DFT results

crystal & symmetry & theory & result & measured \\
\hline
Nb1 Pt2 Zn1 & No. 123 & PET-OMat-S (machine-learned potential) & Voigt–Reuss–Hill shear modulus 44.58 GPa; isotropic Young's modulus in the Voigt–Reuss–Hill (VRH) scheme 125.1 GPa; C11 256.4 GPa; C12 215.8 GPa; C13 160.7 GPa; C33 345.1 GPa & - \\
Ga1 S1 Se1 Tl1 & No. 186 & PET-MAD-S 1.6+D3(BJ) (machine-learned potential) & Voigt–Reuss–Hill shear modulus 17.01 GPa; isotropic Young's modulus in the Voigt–Reuss–Hill (VRH) scheme 43.00 GPa; C11 71.85 GPa; C12 22.79 GPa; C13 13.91 GPa; C33 41.30 GPa & - \\
Hg1 S1 Sn1 & No. 31 & DFT (r2SCAN) & Voigt–Reuss–Hill shear modulus 5.42 GPa; isotropic Young's modulus in the Voigt–Reuss–Hill (VRH) scheme 14.61 GPa; polycrystalline Poisson's ratio ν (Hill average) 0.348; polycrystalline longitudinal sound velocity 1.867 km/s; transverse acoustic velocity v_T in polycrystalline form 0.901 km/s & - \\
Al1 In1 Sc1 Sn1 & No. 47 & PET-MAD-S 1.6 (machine-learned potential) & Voigt–Reuss–Hill shear modulus 27.27 GPa; isotropic Young's modulus in the Voigt–Reuss–Hill (VRH) scheme 72.37 GPa; polycrystalline Poisson's ratio ν (Hill average) 0.327; polycrystalline longitudinal sound velocity 4.187 km/s; transverse acoustic velocity v_T in polycrystalline form 2.123 km/s; θ_D^el 257.0 K & - \\
Ge1 O4 Zr1 & No. 12 & SevenNet-0 (machine-learned potential) & Voigt–Reuss–Hill shear modulus 38.25 GPa; isotropic Young's modulus in the Voigt–Reuss–Hill (VRH) scheme 104.3 GPa; polycrystalline Poisson's ratio ν (Hill average) 0.364; polycrystalline longitudinal sound velocity 6.188 km/s; transverse acoustic velocity v_T in polycrystalline form 2.865 km/s; θ_D^el 403.2 K & - \\
As2 Ba4 Br1 Cl1 & No. 10 & DFT (PBEsol) & Voigt–Reuss–Hill shear modulus 15.78 GPa; isotropic Young's modulus in the Voigt–Reuss–Hill (VRH) scheme 39.87 GPa; polycrystalline Poisson's ratio ν (Hill average) 0.263; polycrystalline longitudinal sound velocity 3.241 km/s; transverse acoustic velocity v_T in polycrystalline form 1.837 km/s & - \\
CaAsN & P21/m & DFT (r2SCAN) & Voigt–Reuss–Hill shear modulus 36.67 GPa; isotropic Young's modulus in the Voigt–Reuss–Hill (VRH) scheme 93.11 GPa; polycrystalline Poisson's ratio ν (Hill average) 0.269; polycrystalline longitudinal sound velocity 5.480 km/s; transverse acoustic velocity v_T in polycrystalline form 3.079 km/s; θ_D^el 385.9 K & - \\
Al1 Ga3 P1 Sb3 & No. 160 & MACE-MPA-0 (machine-learned potential) & Voigt–Reuss–Hill shear modulus 26.54 GPa; isotropic Young's modulus in the Voigt–Reuss–Hill (VRH) scheme 68.18 GPa; C11 93.06 GPa; C12 35.43 GPa; C13 28.09 GPa; C33 105.2 GPa & - \\
B1 SrO & - & DFT (r2SCAN) & Voigt–Reuss–Hill shear modulus 59.95 GPa; isotropic Young's modulus in the Voigt–Reuss–Hill (VRH) scheme 148.2 GPa; C11 185.0 GPa; C12 47.94 GPa; C44 54.83 GPa & shear modulus = 59 GPa (cubic, 293 K, polycrystal average from single-crystal data), Young's modulus = 142.3 GPa (300 K, Hill average of single-crystal elastic constants), C11 = 160.1 GPa (cubic, single crystal, 300 K), C12 = 45 GPa (NaCl type, single crystal, 298 K), C44 = 59 GPa (cubic, single crystal, 300 K) \\
MgAl2Se4 & P-42m & PET-OMAD-S (machine-learned potential) & Voigt–Reuss–Hill shear modulus 19.39 GPa; isotropic Young's modulus in the Voigt–Reuss–Hill (VRH) scheme 50.17 GPa; C11 61.71 GPa; C12 44.24 GPa; C13 26.45 GPa; C33 53.22 GPa & - \\
Hf2 P6 Sc3 Zr1 & No. 12 & MACE-MPA-0 (machine-learned potential) & Voigt–Reuss–Hill shear modulus 81.89 GPa; isotropic Young's modulus in the Voigt–Reuss–Hill (VRH) scheme 197.2 GPa; highest Gamma-point phonon wavenumber of the calculated cell 348.8 1/cm; ScHfP₂–ScZrP₂ mixing energy (R3̄m endmembers as reference) 0.11 meV/atom; polycrystalline Poisson's ratio ν (Hill average) 0.204; polycrystalline longitudinal sound velocity 6.121 km/s & - \\
Ga1 In1 Se3 & No. 194 & MACE-MPA-0 (machine-learned potential) & Voigt–Reuss–Hill shear modulus 10.19 GPa; isotropic Young's modulus in the Voigt–Reuss–Hill (VRH) scheme 28.76 GPa; C11 70.54 GPa; C12 65.68 GPa; C13 30.79 GPa; C33 90.37 GPa & - \\